Computed values

Calculations on AuGa<sub>2</sub>Ni<sub>2</sub> (P4/mbm, tetragonal) with DFT-r2SCAN yield an interband ε2 (3 eV) of 12 and an interband ε2 (5 eV) of 11.
With DFT-r2SCAN, we obtain for FeIrMn<sub>2</sub> (I-4m2, tetragonal) an interband ε2 (0.5 eV) of 2.9, an interband ε2 (0.75 eV) of 27, an interband ε2 (1 eV) of 34, an interband ε2 (1.25 eV) of 41, an interband ε2 (1.5 eV) of 43 and an interband ε2 (2 eV) of 26.
Calculations on NbRuTa<sub>4</sub> (Cmmm, orthorhombic) with DFT-r2SCAN yield an interband ε2 (3 eV) of 21 and an interband ε2 (5 eV) of 13.
Calculations on Y4NiRh3 (Pmmm) with DFT-r2SCAN yield an interband ε2 (0.5 eV) of 78, an interband ε2 (0.75 eV) of 40, an interband ε2 (1 eV) of 27, an interband ε2 (1.25 eV) of 20, an interband ε2 (1.5 eV) of 15 and an interband ε2 (2 eV) of 9.0.
With DFT-r2SCAN, we obtain for Ge<sub>3</sub>SSc<sub>8</sub>Se<sub>4</sub> (R-3m, rhombohedral) an interband ε2 (0.5 eV) of 5.3, an interband ε2 (0.75 eV) of 5.1, an interband ε2 (1 eV) of 7.7, an interband ε2 (1.25 eV) of 9.8, an interband ε2 (1.5 eV) of 11 and an interband ε2 (2 eV) of 13.
Calculations on BiPd<sub>6</sub>Sr<sub>2</sub> (C2/m, monoclinic) with DFT-r2SCAN yield an interband ε2 (0.5 eV) of 63, an interband ε2 (0.75 eV) of 33, an interband ε2 (1 eV) of 30, an interband ε2 (1.25 eV) of 26, an interband ε2 (1.5 eV) of 20 and an interband ε2 (2 eV) of 13.
Calculations on CuNiZn<sub>2</sub> (Pmmn, orthorhombic) with DFT-r2SCAN yield an interband ε2 (0.5 eV) of 36, an interband ε2 (0.75 eV) of 36, an interband ε2 (1 eV) of 15, an interband ε2 (1.25 eV) of 11, an interband ε2 (1.5 eV) of 12 and an interband ε2 (2 eV) of 11.
With DFT-r2SCAN, we obtain for LaMg<sub>2</sub>NSn (P4/mmm, tetragonal) an interband ε2 (0.5 eV) of 16, an interband ε2 (0.75 eV) of 11, an interband ε2 (1 eV) of 11, an interband ε2 (1.25 eV) of 12, an interband ε2 (1.5 eV) of 13 and an interband ε2 (2 eV) of 14.